Computed values

Task: estimate the PBE0-D3(BJ)/SMD//B3LYP-D4 result for Ge-O bond breaking by HF₂⁻(aq) in SiGe modeled as a Ge(SiH₃)₃-OH cluster (associative pathway, 3 additional explicit waters, etchant concentration 1 mol/L) (remark: this method missed its lab check; the change with temperature is unreliable).
Answer: log10 of the Eyring rate per bond in s⁻¹ (80 °C, 1 mol/L of etchant) 3.8

Task: estimate the harmonic transition-state theory on optB88-vdW//rev-vdW-DF2 result for SiH₂Cl₂* dissociation into SiHCl₂* and H* on Si-terminated Mo₃Si(110) with 14.8 preadsorbed F atoms per nm² (supercell area of 1.35 nm²) (remark: the same calculation in rev-vdW-DF2 missed its lab check on clean surfaces' barriers; the surface itself rearranges; the layer rearranges into a higher form than its reference, and a lower one may exist; the layer rearranges into a lower form than its reference; the layer has a lower arrangement that the search missed; counts from the reactant's rearranged layer; may include a further rebuilding of the surface).
Answer: log10 of the backward rate constant in s⁻¹ (300 °C, per site at unit coverages) -1.2

Task: estimate the rev-vdW-DF2 result for the band of the up-and-down vibration of H bonded to three Ru (one mode per cell) at the reacting site after the step OMe* → H2C=O* + H* (earlier: OMe is adsorbed alone) on bare Ru(0001) surface (1.0 nm² surface cell) (remark: such values missed their lab check in r2SCAN+rVV10; the product may have lower forms).
Answer: harmonic wavenumber 1192 cm-1

Task: estimate the LAK on r²SCAN geometries result for an O atom (bonded to 1 In and 2 Ga; 3.62 Å from the defect) at an O vacancy (charge +2; the missing O was bonded to 1 In, 1 Ga and 1 Zn; nearest metals In at 2.1 Å, Ga at 2.1 Å, Zn at 2.4 Å, In at 3.2 Å and Ga at 3.3 Å) in amorphous In-Ga-Zn oxide (In:Ga:Zn = 3:1:1) (remark: such values missed their lab check; a learned potential made the glass).
Answer: quadrupole coupling C_Q of ¹⁷O 4.88 MHz

Q: What does PBEsol on HSE06 geometries give for La on Al's site next to Zr on Al's site in alpha-Al2O3 (space group R-3c) (charge -1, spin 1, about C1 symmetry, nucleus: Al with 6 O at 1.85 to 2.01 Å, 3.47 Å from the atom with the most spin) (remark: the isotropic part lacks core polarization)?
A: The isotropic ²⁷Al hyperfine coupling a is 9.49 MHz and the axial ²⁷Al hyperfine coupling b (A∥ = a + 2b) is 0.63 MHz.

Task: estimate the HSE06 on r²SCAN+rVV10 geometries result for wurtzite GaN with Be on 16.7% of the cation sites and Zr on 16.7% of the cation sites (stress-free, one quasi-random Ga32Be8Zr8N48 cell) (remark: this method missed its lab check).
Answer: theoretical band gap (counting any defect levels) 3.3 eV

Q: What does r²SCAN with HSE06 band edges give for Pd at an interstitial site in Si₂CN₄ (space group Aea2, #41) (optimal growth conditions for doping, Pd at 0 eV on a chemical-potential scale where the pure element is 0) (remark: a lower state may be missing; an unsure finite-size correction; not checked against measurements)?
A: The formation energy with Fermi level at valence band top (charge +3) is -0.24 eV, the formation energy with Fermi level at valence band top (charge +2) is -0.82 eV, the formation energy with Fermi level at valence band top (charge -3) is 16.43 eV and the formation energy with Fermi level at valence band top (charge -4) is 22.60 eV.

Task: estimate the r²SCAN with HSE06 band edges result for P on Al's site in luzonite Ga3AlAs4 (space group P-43m) (an ordered alloy).
Answer: transition level above valence band (+2/+1) 0.72 eV, transition level below conduction band (+2/+1) 0.96 eV, transition level above valence band (+1/0) 1.03 eV and transition level below conduction band (+1/0) 0.64 eV

Q: What does HSE06 ΔSCF on r²SCAN+rVV10 geometries give for a C atom (in a molecule with no bond to the surface; bonded to 3 H and Si) of intact adsorbed SiMe(OMe)3 on α-cristobalite SiO2(101) with 4.9 single silanols per nm² (coverage 0.61 per nm²) (remark: not checked against measurements)?
A: The core-level C 1s binding-energy shift (relative to C bonded to 3 H and Si in gaseous SiMe(OMe)3) is 0.83 eV.

Task: estimate the PBEsol ΔSCF on r²SCAN geometries result for Cu-site Zn paired with a Cu vacancy defect in copper oxide (Cu₂O) (space group Pn3̄m, #224) (charge 0, atom: O with 3 Cu at 1.86 to 1.87 Å and 1 Zn at 2.02 Å, 1.6 Å from the defect) (remark: such values missed their lab check).
Answer: core-level O 1s binding-energy shift (relative to the perfect crystal) -0.34 eV

Task: estimate the TASK result for an O vacancy in the near-interface region of SiO₂ on polar-face Al₀.₂₅Ga₀.₇₅N (amorphous SiO₂ on Al₀.₂₅Ga₀.₇₅N(0001̄) (N face), interface no. 2, 5.8 Å from the interface into the SiO₂, site with 2 Si nearest neighbours) (remark: one site in one model; a nearby site is lower; a lower state of another sort isn't counted; not converged with the cell's size; the same calculation in HSE06 missed its lab check).
Answer: effective correlation energy U (charge +1) 0.36 eV

Task: estimate the HSE result for an O vacancy with added N near the interface of Al2O3 on Al0.25Ga0.75N(0001) (1.1 Å into the amorphous Al2O3 from interface 2, the N face, (000-1), of Al0.25Ga0.75N against Al2O3) (remark: one site in one model).
Answer: net spin moment (charge state -1) 0.00 μB, length of the N atom's shortest bond, to Al (charge state -1) 1.754 Å and intrinsic atomic orbital (IAO) charge of the N atom (charge state -1) -1.16 e

Task: estimate the r²SCAN + T-matrix and Boltzmann transport result for a substitutional La dopant in cubic diamond (C) (charge state q = 0, spin S = 1/2, defect density 1×10²⁰ cm⁻³) (remark: this method missed its lab check; leaves out scattering by the defect's spin or reorientation; rough, as its electronic state depends on the k-points; the force constants are rough).
Answer: mean phonon-defect scattering rate from the mass change alone (4 THz) 10 ns⁻¹, mean phonon-defect scattering rate from the mass change alone (6 THz) 290 ns⁻¹, mean phonon-defect scattering rate from the mass change alone (8 THz) 620 ns⁻¹, mean phonon-defect scattering rate from the mass change alone (12 THz) 91 ns⁻¹, mean phonon-defect scattering rate from the mass change alone (16 THz) 57 ns⁻¹ and mean phonon-defect scattering rate from the mass change alone (24 THz) 76 ns⁻¹

Q: What does HSE give for interstitial O near the interface of amorphous Al2O3 on amorphous InGa3Zn2O8 (5.8 Å into the amorphous InGa3Zn2O8 from interface 1, bonded to 1 O at charge +2, bonded to 1 Ga + 2 In + 1 Zn at charge -2, Fermi level at the VBM of amorphous InGa3Zn2O8, against O2 molecules) (remark: one site in one model; the defect moves or rebonds away from this site; its depth differs with its charge; not checked against measurements)?
A: The formation energy (charge -1) is 3.14 eV and the formation energy (charge -2) is 4.17 eV.

Task: estimate the LAK on r²SCAN geometries result for a Ga atom (neighbours O at 1.87, 1.96, 1.97, 1.98 and 2.05 Å; nearest metal In at 3.04 Å; 3.98 Å from the defect) at an O vacancy (charge +2; the missing O was bonded to 4 In; nearest metals In at 2.0 Å, In at 2.3 Å, In at 2.3 Å, In at 2.4 Å and Ga at 3.8 Å) in amorphous indium gallium zinc oxide with an atomic ratio of In:Ga:Zn = 2:3:1 (remark: such values missed their lab check; a learned potential made the glass; includes a lasting rearrangement of the glass).
Answer: quadrupole coupling C_Q of ⁷¹Ga 14.0 MHz and field-gradient asymmetry η 0.34

Task: estimate the LAK on r²SCAN geometries result for an O atom (bonded to 2 Ga and 2 Zn; 3.27 Å from the defect) at an O vacancy with one H 2.1 Å away (charge -1; as H on metal; the missing O was bonded to 2 In, 1 Ga and 1 Zn; the metals nearest to the vacant site are In at 1.3 Å, In at 2.1 Å, Ga at 2.3 Å, Zn at 2.7 Å and Ga at 3.4 Å) in amorphous InGaZnO4 (cooled at 3 K/ps) (remark: such values missed their lab check; a learned potential made the glass; metals trap two of the electrons, and in HSE06 such forms are almost never as stable as charge +1).
Answer: quadrupole coupling C_Q of ¹⁷O 2.52 MHz

Task: estimate the transition-state theory on PBEsol with r²SCAN+rVV10's prefactor result for a single Ga atom adsorbed on Ag(111) (remark: the same calculation in r2SCAN+rVV10 missed its lab check on barriers; only a scale, as the barrier is under 3 kT).
Answer: rate per path of hopping in the easiest direction (25 °C) 1.1e+11 s⁻¹, rate per path of hopping in the easiest direction (100 °C) 1.8e+11 s⁻¹, rate per path of hopping in the easiest direction (250 °C) 3.2e+11 s⁻¹ and rate per path of hopping in the easiest direction (400 °C) 4.4e+11 s⁻¹

Q: What does HISS give for a substitutional Au dopant paired with a substitutional S dopant in diamond cubic Si (spin state with total moment 2 μB for defect charge +1 and 1 μB for defect charge 0) (remark: the spin is unsure; this method missed its lab check)?
A: The transition level above valence band (+1/0) is 0.69 eV and the transition level below conduction band (+1/0) is 0.73 eV.

Q: What does a mean-field microkinetic model on r²SCAN+rVV10//rev-vdW-DF2 (worse than guessing on published processes) give for thermal ALD of CuAl2 on Al/Cu-terminated θ-CuAl2(101) from [Cu(iPr-amd)]2, then Al(CH3CH(CH2)CH3)3 (doses: 10 Pa for 2 s then 100 Pa for 10 s, with 5 s purges, iPr-amd: N,N'-diisopropylacetamidinate) (remark: this model missed its lab check; growth from the precursor alone may be false; the precursor already loosens a ligand as it lands; the model has no sink for the precursor's carbon, so any that stays limits growth; saturation is unsure, as dense layers rebuild the surface; growth, with solid AlN favoured; the amount may depend on the film's assumed reach; the co-reactant alone keeps depositing its own metal; not yet steady)?
A: The net Al growth per cycle (200 °C) is 21 atoms/nm² and the net Cu growth per cycle (200 °C) is 13 atoms/nm².

Task: estimate the HISS result for interstitial O near the interface of amorphous Al2O3 on amorphous SiO2 (5.6 Å into the amorphous SiO2 from interface 1, bonded to 1 O + 1 Si at charge +1, bonded to 2 Si at charge -2) (remark: one site in one model; not converged with the cell's size; the same calculation in HSE06 missed its lab check).
Answer: transition level above valence band of amorphous Al2O3 (+1/0) 0.69 eV and transition level above valence band of amorphous Al2O3 (0/-2) 4.05 eV

Q: What does r²SCAN molecular dynamics give for a recoil event initiated on the tellurium sublattice of Sb₂Te₃ (tetradymite, 3 × Sb coordination, 140-atom box at 0 K, r2SCAN+rVV10 equilibrium lattice, recoil about 3° off [0001] and 53° off a bond, impact parameter 2.3 Å to the Te atom 3.8 Å downstream, one 11.9 eV trajectory)?
A: The distance of the struck atom from its site (at 884.1 fs) is 0.74 Å and the distance of the struck atom from its site (at 1319.1 fs) is 0.30 Å.

Q: What does LC-ωPBE-D3(BJ)/SMD//B3LYP-D4 give for the reaction SiF₃-OZr(OH)₃ + HF₂⁻ (aqueous Si–O cleavage, Zr silicate cluster model) (associative pathway, 3 additional explicit waters, etchant concentration 1 mol/L) (remark: this method missed its lab check; the metal has fewer neighbors than in many solids, so may react far more easily than its film; the metal may hold too few waters; forms with a further bridge, which can be much lower, were left out)?
A: The Gibbs energy barrier at 25 °C (largest rise from the reactants or any minimum reached first) is 58.9 kJ/mol and the log10 of the Eyring rate per bond in s⁻¹ (25 °C, 1 mol/L of etchant) is 2.5.

Q: What does G0W0@ωB97X-D3(BJ)//ωB97X-D3(BJ) give for gaseous Zr(NEtMe)3 (name: tris(ethylmethylamido)zirconium) (remark: not checked against measurements)?
A: The binding energy of occupied level 1 (counted from the highest, with levels of like energy grouped) is 5.3 eV, the binding energy of occupied level 2 (counted from the highest, with levels of like energy grouped) is 7.8 eV, the binding energy of occupied level 3 (counted from the highest, with levels of like energy grouped) is 8.2 eV, the binding energy of occupied level 4 (counted from the highest, with levels of like energy grouped) is 10.7 eV, the binding energy of occupied level 5 (counted from the highest, with levels of like energy grouped) is 12.4 eV and the binding energy of occupied level 6 (counted from the highest, with levels of like energy grouped) is 12.4 eV.

Q: What does DD-PBE0 on HSE06 geometries give for In on Hf's site next to La on Hf's site in monoclinic HfO2 (space group P21/c) (charge -1, spin 1/2, about C1 symmetry, nucleus: La with 7 O at 2.24 to 2.48 Å, part of the defect, 4.42 Å from the atom with the most spin) (remark: this charge is never the stable one; the isotropic part lacks core polarization)?
A: The isotropic ¹³⁹La hyperfine coupling a is 139 MHz and the axial ¹³⁹La hyperfine coupling b (A∥ = a + 2b) is 36.7 MHz.

Q: What does PBEsol on HSE06 geometries give for Hf on Al's site next to a vacancy of N in wurtzite AlN (space group P63mc) (charge +1, spin 1/2, about Cs symmetry, nucleus: Al with 4 N at 1.87 to 1.90 Å, 3.28 Å from the atom with the most spin, mean of 2 alike) (remark: the isotropic part lacks core polarization)?
A: The isotropic ²⁷Al hyperfine coupling a is 11.7 MHz and the axial ²⁷Al hyperfine coupling b (A∥ = a + 2b) is 0.92 MHz.

Task: estimate the r²SCAN+rVV10//rev-vdW-DF2 result for the CH₃C(CH₂)O* + O* → CH₃C(CH)O* + OH* step on the (110) surface of W (remark: the same calculation in rev-vdW-DF2 missed its lab check).
Answer: activation barrier from the separately adsorbed reactants 1.40 eV

Q: What does HISS give for a Si₂O≡Si• defect at the SiO₂/Si₀.₇₅Ge₀.₂₅(001) interface, Si₀.₇₅Ge₀.₂₅ pseudomorphic to Si (0.7 Å into the Si0.75Ge0.25 from interface 2, total charge -1, reaction: Si-H → bare Si + H in a nearby bond) (remark: one path at one site in one model; more than one step, with one saddle converged; the same calculation in HSE06 missed its lab check)?
A: The energy of the transition state relative to the neutral passivated site alone and an electron at the conduction edge of Si0.75Ge0.25 is 3.44 eV.

Q: What does optB86b-vdW on r²SCAN geometries give for W-site Zr in tungsten nitride (WN) (space group Pm3̄m, #221) (remark: not checked against measurements)?
A: The solution energy (against bulk Zr and bulk W) is -0.81 eV.

Task: estimate the LAK with a full core hole on r²SCAN geometries result for an O atom (neighbours Ga at 1.88 Å (which has 4 O), Zn at 2.01 Å (4 O), Zn at 2.04 Å (4 O), Zn at 2.07 Å (4 O); 3.14 Å from the defect) at an O vacancy (charge +2; the missing O was bonded to 2 Ga and 1 Zn; nearest metals Ga at 3.0 Å, Zn at 3.0 Å, Ga at 3.0 Å, Ga at 3.0 Å and Ga at 3.7 Å) in amorphous Ga-Zn-O with Ga:Zn = 1:1 (spectrum broadened by 1 eV, photon energies calibrated using the experimental ZnO peak) (remark: not checked against measurements; a learned potential made the glass; includes a lasting rearrangement of the glass).
Answer: peak cross-section of the O K-edge absorption (1st of 2 peaks) 1.18 Mb and peak cross-section of the O K-edge absorption (2nd of 2 peaks) 0.40 Mb

Q: What does ωB97M-V//ωB97X-D3(BJ) give for gaseous Cr(CO)4(NCMe) (name: (acetonitrile)tetracarbonylchromium)?
A: The change in the anion's energy on relaxing from the neutral's geometry (the anion is rearranged) is -0.36 eV.

Task: estimate the DD-RSH-CAM result for Au at an interstitial site in zincblende BP (space group F4̄3m, #216) (remark: a lower state may be missing; not converged with the cell's size; spin-orbit coupling matters here, and is left out; less sure for a partly filled d or f shell; a charge may not be stable; this method missed its lab check).
Answer: transition level above valence band (0/-1) 1.61 eV and transition level below conduction band (0/-1) 0.35 eV

Q: What does harmonic transition-state theory on rev-vdW-DF2 give for HCOOH* → COOH* + H* on Mo(321) precovered with 5.4 I/nm² (supercell area of 1.11 nm²) (remark: this method missed its lab check on clean surfaces' barriers; the layer rearranges into a higher form than its reference, and a lower one may exist; no saddle, as the path falls straight to the products)?
A: The log10 of the forward rate constant in s⁻¹ (200 °C) is 11.3, the log10 of the forward rate constant in s⁻¹ (300 °C) is 11.6, the log10 of the forward rate constant in s⁻¹ (400 °C) is 11.8 and the log10 of the backward rate constant in s⁻¹ (300 °C, per site at unit coverages) is 5.8.